Calculated properties

Crystal  Space group  System  Functional  Remark  Substitution energy [eV]
zircon (ZrSiO<sub>4</sub>)  -  Si-site Pd (Pd<sub>Si</sub>), 1 in 6  SevenNet-0 (machine-learned potential)  -  9.81
Y<sub>2</sub>Cr<sub>2</sub>CSi<sub>2</sub>  C2/m  Si-site Ge (Ge<sub>Si</sub>), 1 in 8  HSE06  -  0.12
Hf<sub>3</sub>ZrSSe<sub>7</sub>  P3m1  Se-site Te (Te<sub>Se</sub>) (site 7 of 7), 1 in 21  r²SCAN+rVV10+SOC  doubtful: it includes the strain energy of another functional's geometry  0.93
K<sub>2</sub>H<sub>6</sub>PbO<sub>6</sub>  R-3  O-site S (S<sub>O</sub>), 1 in 24  PBEsol  doubtful: the cell isn't fully relaxed  2.28
hexagonal MnCoGe  -  Co-site Au (Au<sub>Co</sub>), 1 in 12  r²SCAN+rVV10  doubtful: it includes the strain energy of another functional's geometry  0.94
Hg<sub>2</sub>Zn<sub>6</sub>S<sub>5</sub>Se<sub>3</sub>  R3m  Se-site Te (Te<sub>Se</sub>) (site 1 of 3), 1 in 9  r²SCAN+D3(BJ)  doubtful: it includes the strain energy of another functional's geometry  0.85
Bi2Te3-type In<sub>2</sub>Te<sub>3</sub>  -  In-site Si (Si<sub>In</sub>), 1 in 14  PET-OMat-S (machine-learned potential)  doubtful: it includes the strain energy of another functional's geometry  0.89
Ga2S2Te  I41md  I substituting for Te, 1 in 6  SevenNet-l3i5 (machine-learned potential)  -  -0.08
Cr<sub>2</sub>B  I4/mcm  B-site F (F<sub>B</sub>), 1 in 8  PET-MAD-S 1.6 (machine-learned potential)  -  2.17
Sc3Pd2Ge4  C2/m  Al substituting for Ge (9-fold site), 1 in 12  HSE06  -  0.28
Y<sub>3</sub>Sb<sub>2</sub>Se  P-3m1  Se-site I (I<sub>Se</sub>), 1 in 4  r2SCAN  -  2.29
LaVO4  P21/c  Ti substituting for V, 1 in 4  HSE06  doubtful: two programs disagree under PBEsol  1.50
Co9AgCu2  C2/m  Au substituting for Cu, 1 in 8  OFR2  doubtful: it includes the strain energy of another functional's geometry  0.10
Y<sub>5</sub>Ge<sub>3</sub>  Fmmm  Ge-site As (As<sub>Ge</sub>) (9-fold site), 1 in 12  PBEsol  -  -0.81
Nb<sub>3</sub>WV<sub>2</sub>C<sub>6</sub>  Pm  Nb-site Mo (Mo<sub>Nb</sub>) (site 3 of 3), 1 in 6  HSE06  doubtful: the cell isn't fully relaxed  1.56
Rh4CuZnGa2  P4/mmm  Pb substituting for Ga (site 2 of 2), 1 in 8  r2SCAN  -  1.80
α-PbO2  Pbcn  Se substituting for Pb, 1 in 8  PBEsol  -  1.09
NaAgIn<sub>2</sub>Te<sub>4</sub>  I-4  Ag-site Zn (Zn<sub>Ag</sub>), 1 in 4  PBEsol  -  0.17
4H-Ge  -  Mo substitutional (Mo<sub>Ge</sub>) (site 2 of 2), 1 in 32  r²SCAN+D3(BJ)-ATM  doubtful: it includes the strain energy of another functional's geometry  2.67
Mg<sub>9</sub>AgIn<sub>2</sub>  P4/mmm  In-site Hg (Hg<sub>In</sub>), 1 in 8  SCAN+rVV10  doubtful: it includes the strain energy of another functional's geometry  -0.28
SnSb2Te4  R-3m  Pt substituting for Sb, 1 in 8  LDA  doubtful: it includes the strain energy of another functional's geometry  0.37
PbCdSn<sub>2</sub>Se<sub>4</sub>  P-1  Pb-site Al (Al<sub>Pb</sub>), 1 in 4  r2SCAN  -  0.41
half-Heusler HfIrSb  -  Hf-site Nb (Nb<sub>Hf</sub>), 1 in 16  HSE06  doubtful: it includes the strain energy of another functional's geometry  2.40
Zr<sub>3</sub>NbN<sub>4</sub>  R-3m  Nb-site Ta (Ta<sub>Nb</sub>), 1 in 4  HSE06  -  0.07
rhombohedral BaTiO<sub>3</sub>  -  O-site Si (Si<sub>O</sub>), 1 in 21  r2SCAN  -  10.13
Ga<sub>2</sub>SiTe  I-42d  Si-site As (As<sub>Si</sub>), 1 in 8  MACE-MPA-0 (machine-learned potential)  -  -0.84
Sc5Se4  I4/m  Te substituting for Se, 1 in 12  HSE06  -  0.87
Y<sub>2</sub>Pd<sub>5</sub>Si<sub>2</sub>  P4/mmm  Si-site Zn (Zn<sub>Si</sub>), 1 in 8  r²SCAN+SOC  doubtful: it includes the strain energy of another functional's geometry  1.09
rhombohedral double perovskite Ba<sub>2</sub>BiTaO<sub>6</sub>  -  O-site C (C<sub>O</sub>), 1 in 18  PBEsol  -  8.06
D024 TiPd<sub>3</sub>  P6<sub>3</sub>/mmc  Ti-site Mg (Mg<sub>Ti</sub>) (site 2 of 2), 1 in 12  PBEsol  doubtful  -0.05
chalcopyrite CdGeAs2  I-42d  Bi substituting for Ge, 1 in 10  vdW-DF3-opt1  doubtful: it includes the strain energy of another functional's geometry  1.07
AgZn2GaSe4  Pm  Co substituting for Ga, 1 in 4  PBEsol  doubtful  1.59